DFT results

compound  symmetry  case  method  result
VTi4O5  C2/m  double counting: fixed, bands: r2scan, kelvin: 600  r2SCAN+DMFT at 600 K with a fixed double counting  DMFT magnetic-ion character of the band-edge states (lesser of the two edge values, 0 if there is no gap or a broad band defines it) 0.00 %
PbTi2  P63/mmc  -  r2SCAN  bulk elastic modulus 106 GPa
AlFeAc2O6  R32  -  r2SCAN+U  mass density 8.70 g/cc; energy above the convex hull of competing phases 10 meV/atom
GeSi2Se6  Fdd2  -  r2SCAN+rVV10  magnetic moment per atom 0.0 Bohr magnetons per atom
Sn7Ni7Ta6  R3  (21-34) slab, spin polarization neglected  r2SCAN  specific surface energy 1.9 J m⁻²
K3Mg2Mn4Zn6P9  C2/m  -  HSE06  calculated direct gap E_g^dir 1.05 eV
Al3CO2  P1  -  r2SCAN+rVV10  mass density 3.34 g/cc; energy above the convex hull of competing phases 121 meV/atom; E_coh 5.95 eV atom⁻¹; total DOS at the Fermi energy 0.05 per eV per atom
NbV2In  Fm-3m  -  PBEsol  calculated direct gap E_g^dir 0.10 eV; calculated E_g^SOC 0.10 eV
ErY3Cu4Ge4  P3m1  -  r2SCAN+rVV10  enthalpy of formation -0.8 eV atom⁻¹
CsCuTe3Se  P212121  -  r2SCAN+rVV10  cell volume per atom 33 Å³ per atom
SnBaK2Te4  I-42m  -  r2SCAN+rVV10  bulk elastic modulus 20 GPa
Ti3ScN5  Cm  -  r2SCAN  enthalpy of formation -1.7 eV atom⁻¹
Rh2GeS5  C2  -  r2SCAN+rVV10  calculated direct gap E_g^dir 1.05 eV
InAlSe2  I4/mcm  -  optB86b-vdW  mass density 4.89 g/cc; energy above the convex hull of competing phases 18 meV/atom
Hf2Si3Bi2  P-1  -  r2SCAN+rVV10  magnetic moment per atom 0.0 Bohr magnetons per atom
Zn4PF5  I4/mcm  -  r2SCAN+rVV10  enthalpy of formation -1.9 eV atom⁻¹
ZrNSe  P21/m  -  r2SCAN+rVV10  magnetic moment per atom 0.0 Bohr magnetons per atom
ScMnB4  Pbam  -  r2SCAN  calculated E_gap 0.0 eV
Fe2Mg8O11  P-3m1  -  r2SCAN, by a search for non-collinear orders  M_tot (noncollinear) 0.00 μB per formula unit
SrMn2GaAsO3  I4mm  -  HSE06  calculated E_gap 1.2 eV
ordered Hg0.5Zn0.5Se  Ibam  -  r2SCAN  magnetic moment per atom 0.0 Bohr magnetons per atom
LiBa3RuMoO9  P-3m1  -  r2SCAN+U+rVV10  modulus of rigidity (G) 46 GPa; modulus of elasticity 119 GPa
ZnBa2Sb2  Ibam  -  HSEsol  enthalpy of formation -1.0 eV atom⁻¹
Mn2Fe5GaN8  I4/mmm  (103) surface  r2SCAN  specific surface energy 1.6 J m⁻²
Gd2TaO5  P21/c  -  r2SCAN  enthalpy of formation -3.4 eV atom⁻¹
ScMgNi5  P-3m1  -  r2SCAN  cell volume per atom 13 Å³ per atom
ReRuOsIr  Amm2  -  derived from the RPA on the volume (on r2SCAN's orbitals)  mass density ρ within the random phase approximation (RPA) 19.84 g/cc
Tl2Ba2GeSe5  I4/mcm  -  r2SCAN  cell volume per atom 31 Å³ per atom
Mn2AlGe  I4/mmm  -  r2SCAN  maximum magnetic moment on an individual atom 3.23 Bohr magnetons; magnetisation μ_0M 0.00 T; magnitude of the spin polarisation of the Fermi-level density of states 0.00 %; energy gain of the FM state over the most stable alternative spin configuration -110 meV per magnetic atom
MgGeBi2  I-42d  (112) slab  r2SCAN+rVV10  specific surface energy 0.5 J m⁻²
Al4Co3Fe  P4/mmm  -  r2SCAN  enthalpy of formation -0.4 eV atom⁻¹
CuBiO3  Fd-3m  -  r2SCAN+U  energy gain of the lowest magnetic state found (collinear or noncollinear) over the trial's own order 0.0 meV per magnetic atom; noncollinear stabilization energy with the crystal structure held fixed 0.0 meV per magnetic atom; stabilisation energy of non-collinear magnetic order with respect to the lowest-energy collinear order 0.0 meV per magnetic atom; energy lowering from the most stable planar or collinear to a non-coplanar spin structure 0.0 meV per magnetic atom; E_FM − E_min (minimum over collinear and non-collinear orders) 46 meV per magnetic atom; μ₀M (noncollinearity allowed) 0.00 T